Compound; Symmetry; Functional; Result
BaZnPuO5; C2/c, monoclinic; r²SCAN; "mh* (∥ b) 12 m_e; hole effective mass mh* at 7° to the [10−1] axis 17 m_e; effective hole mass mh parallel to [101] 34 m_e"
Ag4Au3; Immm, orthorhombic; r²SCAN; N(EF) including spin-orbit coupling 0.25 per eV per atom
LiGaHfCl6; P-31c, trigonal; r²SCAN+rVV10 shifted to the HSE06 gap; "direct optical absorption onset E_onset at 1 μm⁻¹ 3.87 eV; calculated onset energy in excess of the band gap Eg 0.35 eV; direct optical absorption onset E_onset at 10 μm⁻¹ 4.02 eV; direct absorption coefficient at 589 nm 0.00 per μm; ideal PCE at 0.5 μm absorber thickness (direct transitions only) 0.1 %"
Ba3Sr3Pd4; Amm2; r²SCAN; "C_abs/V of a small sphere in water (400–700 nm) 23 μm²/μm³; C_abs/V of a small sphere in water (700–1350 nm) 7.4 μm²/μm³"
Y12Co5Al; Immm, orthorhombic; r²SCAN; "elastic constant C11 95.9 GPa; elastic constant C12 30.4 GPa; elastic constant C13 32.0 GPa; elastic constant C22 95.0 GPa; elastic constant C23 43.5 GPa; elastic constant C33 97.8 GPa"
cubic Laves phase TmIr2; -; r²SCAN; N(EF) including spin-orbit coupling 0.65 per eV per atom
hexagonal LaCl3; -; r²SCAN+rVV10; "mean La Bader volume 19.5 Å³; mean Cl Bader volume 27.5 Å³"
MgRhSn; P-62m, hexagonal; r²SCAN; "ħω_p 4.59 eV; RMS Fermi velocity 5.80 ×10⁵ m/s; resistivity–mean free path product (ρλ) 15.0 ×10⁻¹⁶ Ω m²; minimum plasma energy ħω_p 4.20 eV; max. plasma freq. 4.78 eV; best-axis ρλ 13.3 ×10⁻¹⁶ Ω m²"
Y2ScAlS6; R3, rhombohedral; r²SCAN; "number of electrons in occupied 4d states per Y atom 1.6; number of electrons in occupied 3d states per Sc atom 1.6; number of electrons in occupied 3p states per Al atom 1.7; number of electrons in occupied 3p states per S atom 4.8; occupied S 3p band center relative to the valence band maximum -1.97 eV"
Y6FeGe2; P-62m, hexagonal; r²SCAN; magnetic moment at the Fe site -2.84 μB
CrP2; C2/m, monoclinic; r²SCAN; "C_abs/V of a small sphere in water (400–700 nm) 5.2 μm²/μm³; C_abs/V of a small sphere in water (700–1350 nm) 2.4 μm²/μm³"
SrLa2Ta2N6; I4/mmm, tetragonal; r²SCAN; volume 15.4 Å^3/atom
Mg6RhAu5; Cmmm; r²SCAN; "elastic constant C11 166 GPa; elastic constant C12 39.8 GPa; elastic constant C13 88.7 GPa; elastic constant C22 159 GPa; elastic constant C23 88.2 GPa; elastic constant C33 119 GPa"
Ni3CoSe8; C2/m, monoclinic; r²SCAN+rVV10; "spectral width of the hyperbolic regime 0.00 eV; average interband ε₂ between 800 and 2500 nm 31"
Ti4VFe3; P4/mmm, tetragonal; r²SCAN; "mean Bader effective charge QB of Ti 1.18 e; mean Bader effective charge QB of V -0.53 e; mean Bader effective charge QB of Fe -1.40 e"
Ba6S5Cl; C2/m, monoclinic; r²SCAN+rVV10; ΔHf -2.44 eV per atom
Y4C2Se; R-3m, rhombohedral; r²SCAN+rVV10; "ħω_p 2.36 eV; RMS Fermi velocity 3.47 ×10⁵ m/s; resistivity–mean free path product (ρλ) 31.5 ×10⁻¹⁶ Ω m²; minimum plasma energy ħω_p 0.80 eV; max. plasma freq. 2.83 eV; best-axis ρλ 21.8 ×10⁻¹⁶ Ω m²"
Sr2Ni3PdSn4; P-4m2, tetragonal; r²SCAN; resistivity × MFP, worst axis 31.5 ×10⁻¹⁶ Ω m²
Zr8S3; C2/m, monoclinic; r²SCAN; density of states at the Fermi level 0.79 per eV per atom
C5H10Ag2N4S2; P2/c; r²SCAN+rVV10; "mean Ag Bader volume 21.5 Å³; mean C Bader volume 8.9 Å³; mean N Bader volume 15.3 Å³; mean H Bader volume 5.3 Å³; mean S Bader volume 26.9 Å³"
C3H5N9O4; P21/m; r²SCAN+rVV10; "n-type DOS effective mass 14 m_e; 300 K effective density of conduction-band states NC 1.3e+21 cm⁻³; energy offset of the second conduction band from the first 0.05 eV; effective mass (holes) 4.4 m_e; valence-band density-of-states effective mass 5.3 m_e; hole effective density of states (Nv) at room temperature 3e+20 cm⁻³"
SrPd2Al9; I41/amd, tetragonal; r²SCAN; "modulus of rigidity 34.6 GPa; Young's modulus 92.2 GPa; Poisson's ratio 0.33; ρ 4.33 g cm⁻³; bulk modulus 91.8 GPa; universal anisotropy index A^U 0.66"
Zr4AuC3; P63/mmc, hexagonal; r²SCAN; calculated E_gap 0.00 eV
Cu3SbSe4; P-43m, cubic; r²SCAN; "ħω_p 2.41 eV; RMS Fermi velocity 4.38 ×10⁵ m/s; resistivity–mean free path product (ρλ) 38.5 ×10⁻¹⁶ Ω m²"